Calculated properties

Q: What does MACE-MPA-0 (machine-learned potential) give for In2GaAlSe6 (space group P-6m2, #187)?
A: The formation energy is -0.49 eV per atom.

Q: What does MACE-MPA-0 (machine-learned potential) give for NaSbS2 (space group R-3m, #166)?
A: The formation energy is -0.65 eV per atom.

Q: What does PBEsol+D3(BJ) give for Sn2CuO3 (space group Cmm2, #35) (remark: doubtful: it includes the strain energy of another functional's geometry)?
A: The formation energy is -0.99 eV per atom.

Task: estimate the rSCAN result for W3RuN4 (space group P3m1, #156) (remark: doubtful: it includes the strain energy of another functional's geometry).
Answer: formation energy -0.03 eV per atom

Q: What does PBEsol give for GeSiO3 (space group Amm2, #38)?
A: The formation energy is -1.92 eV per atom.

Q: What does LDA give for Fe4CoPt2Ni (space group R3m, #160)?
A: The formation energy is 0.07 eV per atom.

Q: What does PBEsol give for HfVO4 (space group P-4m2, #115)?
A: The formation energy is -2.83 eV per atom.

Task: estimate the r2SCAN result for PbHfH6 (space group C2/m, #12) (remark: doubtful: it includes the strain energy of another functional's geometry).
Answer: formation energy 0.09 eV per atom

Task: estimate the PBE+U result for EuCuC4 (space group I4/mmm, #139).
Answer: formation energy 0.74 eV per atom

Task: estimate the PBEsol result for ZrTiSi4 (space group Amm2).
Answer: formation energy -0.70 eV per atom

Q: What does rVV10 give for Pb2Si2Se3Te3 (space group Cm)?
A: The formation energy is -0.12 eV per atom.

Q: What does PBE give for Bi2Sb2S3Te3 (space group Cm, #8) (remark: doubtful: it includes the strain energy of another functional's geometry)?
A: The formation energy is -0.20 eV per atom.